Computed values

Crystal & Space group & Theory & Result \\
\hline
LiPt$_{2}$Ga & #225 & r²SCAN & planar-surface α$_{s}$ 33 %; plasmonic figure of merit −ε′/ε″ at 633 nm 0.43; reflectance R at λ = 633 nm 60 %; light transmittance τ$_{v}$ of a layer of thickness 10 nm under daylight illumination 29 %; polarised reflectance contrast ΔR at 633 nm 0 points; median-to-maximum ratio of the plasma frequencies along the three principal axes 1 \\
Pt3CuGa8 & Pm-3m & r²SCAN & planar-surface α$_{s}$ 23 %; plasmonic figure of merit −ε′/ε″ at 532 nm 0.83; reflectance R at λ = 532 nm 60 %; light transmittance τ$_{v}$ of a layer of thickness 10 nm under daylight illumination 44 %; polarised reflectance contrast ΔR at 532 nm 0 points \\
SrNi$_{2}$Si$_{2}$ & #139 & r²SCAN & planar-surface α$_{s}$ 34 %; plasmonic figure of merit −ε′/ε″ at 633 nm 0.77; reflectance R at λ = 633 nm 68 %; polarised reflectance contrast ΔR at 633 nm 10 points; median-to-maximum ratio of the plasma frequencies along the three principal axes 1 \\
YCoSi2 & Cmcm & r²SCAN & planar-surface α$_{s}$ 47 %; plasmonic figure of merit −ε′/ε″ at 633 nm 0.00; reflectance R at λ = 633 nm 42 % \\
YZn$_{5}$ & #191 & r²SCAN & planar-surface α$_{s}$ 41 %; plasmonic figure of merit −ε′/ε″ at 555 nm 0.00; reflectance R at λ = 555 nm 55 %; light transmittance τ$_{v}$ of a layer of thickness 10 nm under daylight illumination 19 %; polarised reflectance contrast ΔR at 555 nm 6 points; median-to-maximum ratio of the plasma frequencies along the three principal axes 0.88 \\
BaPd2P2 & P4/mmm & r²SCAN & planar-surface α$_{s}$ 54 %; plasmonic figure of merit −ε′/ε″ at 800 nm 0.26; reflectance R at λ = 800 nm 46 %; light transmittance τ$_{v}$ of a layer of thickness 10 nm under daylight illumination 52 %; polarised reflectance contrast ΔR at 800 nm 9 points; median-to-maximum ratio of the plasma frequencies along the three principal axes 1 \\
ZrCl$_{3}$ (zirconium trichloride) & #193 & r²SCAN & planar-surface α$_{s}$ 69 %; plasmonic figure of merit −ε′/ε″ at 633 nm 0.00; reflectance R at λ = 633 nm 36 %; polarised reflectance contrast ΔR at 633 nm 76 points \\
PdPtGa$_{4}$ & #123 & r²SCAN & planar-surface α$_{s}$ 22 %; plasmonic figure of merit −ε′/ε″ at 633 nm 2.15; reflectance R at λ = 633 nm 81 %; light transmittance τ$_{v}$ of a layer of thickness 10 nm under daylight illumination 47 % \\